When a neutral W-site vacancy (V$_{W}$) (site 3 of 3) in NbW$_3$SSe$_7$ in Pm, #6 (24-atom simulation cell, with respect to the elemental phases) is calculated with rVV10, the defect formation energy is 3.74 eV.